DFT results

With ωB97M-V//ωB97X-D3(BJ), we obtain for the gas-phase dissociation ZrCl → Zr + Cl (remark: not checked against measurements; a ground state's spin is unsure; an atom's spin-orbit lowering may be too small) a BDE(0 K) of 4.64 eV.

Calculations on the gas-phase dissociation AlH2(nPr) → AlH(nPr) + H with r2SCAN-D4//ωB97X-D3(BJ) (remark: not checked against measurements) yield a BDE(0 K) of 3.41 eV.

With r2SCAN-D4//ωB97X-D3(BJ), we obtain for the gas-phase dissociation GaMe(dmae) → Ga(dmae) + CH3 (dmae: 2-dimethylaminoethoxo) (remark: not checked against measurements) a BDE(0 K) of 1.07 eV.

Calculations on the gas-phase dissociation AlH(tBu) → AlH + tBu with r2SCAN-D4//ωB97X-D3(BJ) (remark: not checked against measurements) yield a BDE(0 K) of 1.47 eV.

With PBE0-D3(BJ)//ωB97X-D3(BJ), we obtain for the gas-phase dissociation MoOCl(OiPr) → MoOCl + OiPr (remark: not checked against measurements) a BDE(0 K) of 4.09 eV.

With PBE0-D3(BJ)//ωB97X-D3(BJ), we obtain for the gas-phase dissociation GeEt3Cl → GeEt2Cl + C2H5 (remark: not checked against measurements) a BDE(0 K) of 3.12 eV.

Calculations on the gas-phase dissociation HfF(NMe2)3 → Hf(NMe2)3 + F with B2GP-PLYP-D3(BJ)//ωB97X-D3(BJ) (remark: not checked against measurements) yield a BDE(0 K) of 7.10 eV.

With PBE0-D3(BJ)//ωB97X-D3(BJ), we obtain for the gas-phase dissociation AuMe(PF3) → Au(PF3) + CH3 (remark: not checked against measurements) a BDE(0 K) of 3.27 eV.